{"formula": "monoclinic Ag₅InF₈", "sg": "#12", "xc": "r2SCAN shifted to the HSE06 gap", "nb(589 nm)": 1.73, "refractive index n for 589 nm light polarised nearly normal to the b–c plane": 1.76, "principal index of refraction at λ = 589 nm with vibration direction 5° from c": 1.77}
{"formula": "monoclinic Rb₂Er₂HfTe₆", "sg": "#12", "xc": "r2SCAN+rVV10 shifted to the HSE06 gap", "refractive index along c* at a wavelength of 589 nm": 2.68, "na(589 nm)": 3.50, "nb(589 nm)": 3.56}
{"formula": "monoclinic CrV₂O₆", "sg": "#7", "xc": "r2SCAN+U shifted to the HSE06 gap", "nb(589 nm)": 3.24, "principal index of refraction at λ = 589 nm with vibration direction 28° from c": 3.43, "principal refractive index at 589 nm (55° from a)": 4.08}
{"formula": "monoclinic TmYO₂(OH)₂", "sg": "#6", "xc": "r2SCAN shifted to the HSE06 gap", "refractive index along c* at a wavelength of 589 nm": 1.82, "nb(589 nm)": 1.86, "na(589 nm)": 1.86}
{"formula": "monoclinic Ba₆PdS₅", "sg": "#12", "xc": "r2SCAN+rVV10 shifted to the HSE06 gap", "n(589 nm) for E ⊥ bc": 2.75, "nb(589 nm)": 2.77, "c-axis refractive index at 589 nm": 2.79}
{"formula": "orthorhombic OsOF₅", "sg": "#62", "xc": "r2SCAN+rVV10 shifted to the HSE06 gap", "na(589 nm)": 1.97, "nb(589 nm)": 1.85, "c-axis refractive index at 589 nm": 2.04}
{"formula": "K2UCl6", "sg": "P-1", "xc": "r2SCAN+U shifted to the HSE06 gap", "principal refractive index at 589 nm (35° from a)": 1.66, "principal index of refraction at λ = 589 nm with vibration direction 34° from c": 1.68, "n(589 nm) at 3° from the b axis": 1.69}
{"formula": "monoclinic FeOsTe₄", "sg": "#10", "xc": "r2SCAN shifted to the HSE06 gap", "nb(589 nm)": 4.78, "principal refractive index at 589 nm (37° from a)": 5.17, "principal index of refraction at λ = 589 nm with vibration direction 37° from c": 5.39}
{"formula": "K4Au2SbAs", "sg": "Amm2", "xc": "r2SCAN+rVV10 shifted to the HSE06 gap", "na(589 nm)": 3.70, "nb(589 nm)": 2.67, "c-axis refractive index at 589 nm": 3.88}
{"formula": "monoclinic AlPSe", "sg": "#12", "xc": "r2SCAN+rVV10 shifted to the HSE06 gap", "principal refractive index at 589 nm (5° from a)": 2.52, "refractive index approximately perpendicular to (001) at a wavelength of 589 nm": 2.68, "nb(589 nm)": 2.90}
{"formula": "C4H2N3O4Rb", "sg": "P21/c", "xc": "r2SCAN+rVV10 shifted to the HSE06 gap", "principal index of refraction at λ = 589 nm with vibration direction 36° from c": 1.48, "nb(589 nm)": 1.83, "principal refractive index at 589 nm (42° from a)": 1.88}
{"formula": "RaRe2O8", "sg": "P-3m1", "xc": "r2SCAN+rVV10 shifted to the HSE06 gap", "ordinary refractive index at 589 nm": 1.92, "c-axis refractive index at 589 nm": 1.91}
{"formula": "monoclinic Tl₂CuHgBr₆", "sg": "#12", "xc": "r2SCAN+rVV10 shifted to the HSE06 gap", "nb(589 nm)": 1.14, "principal index of refraction at λ = 589 nm with vibration direction 20° from c": 2.05, "principal refractive index at 589 nm (10° from a)": 2.35}
{"formula": "MgMnGe2O6", "sg": "C2/c", "xc": "r2SCAN+U shifted to the HSE06 gap", "principal index of refraction at λ = 589 nm with vibration direction 39° from c": 1.83, "nb(589 nm)": 1.86, "principal refractive index at 589 nm (49° from a)": 1.87}
{"formula": "Tl2AcPuS4", "sg": "P2/m", "xc": "r2SCAN+rVV10 shifted to the HSE06 gap", "refractive index along c* at a wavelength of 589 nm": 2.46, "na(589 nm)": 2.53, "nb(589 nm)": 2.56}
{"formula": "triclinic C₂₆H₁₈I₂N₂Pd", "sg": "#2", "xc": "r2SCAN+rVV10 shifted to the HSE06 gap", "n(589 nm) at 29° from the b axis": 2.00, "principal index of refraction at λ = 589 nm with vibration direction 41° from c": 2.21, "principal refractive index at 589 nm (40° from a)": 2.48}
{"formula": "RbLi(NO3)2", "sg": "C2/c", "xc": "r2SCAN shifted to the HSE06 gap", "principal index of refraction at λ = 589 nm with vibration direction 28° from c": 1.38, "nb(589 nm)": 1.65, "principal refractive index at 589 nm (46° from a)": 1.65}
{"formula": "orthorhombic ScPoI", "sg": "#59", "xc": "r2SCAN shifted to the HSE06 gap+SOC", "na(589 nm)": 3.19, "nb(589 nm)": 3.89, "c-axis refractive index at 589 nm": 3.03}
{"formula": "Bi2SiO5", "sg": "Pnma", "xc": "r2SCAN shifted to the HSE06 gap+SOC", "na(589 nm)": 2.22, "nb(589 nm)": 2.32, "c-axis refractive index at 589 nm": 2.18}
{"formula": "monoclinic CaIn₆Te₁₀", "sg": "#5", "xc": "r2SCAN+rVV10 shifted to the HSE06 gap", "principal refractive index at 589 nm (41° from a)": 3.23, "nb(589 nm)": 3.37, "principal index of refraction at λ = 589 nm with vibration direction 41° from c": 3.39}
{"formula": "monoclinic SrMnTaO₅", "sg": "#15", "xc": "r2SCAN+U shifted to the HSE06 gap", "principal refractive index at 589 nm (27° from a)": 2.07, "principal index of refraction at λ = 589 nm with vibration direction 47° from c": 2.17, "nb(589 nm)": 2.22}
{"formula": "rhombohedral K₄PbF₆", "sg": "#167", "xc": "r2SCAN shifted to the HSE06 gap", "ordinary refractive index at 589 nm": 1.53, "c-axis refractive index at 589 nm": 1.54}
{"formula": "K2NaPaTe4", "sg": "P2/m", "xc": "r2SCAN+rVV10 shifted to the HSE06 gap", "principal index of refraction at λ = 589 nm with vibration direction 46° from c": 2.63, "nb(589 nm)": 2.93, "principal refractive index at 589 nm (28° from a)": 3.36}
{"formula": "monoclinic BaSrHfZrO₆", "sg": "#4", "xc": "r2SCAN shifted to the HSE06 gap", "nb(589 nm)": 2.03, "c-axis refractive index at 589 nm": 2.03, "na(589 nm)": 2.04}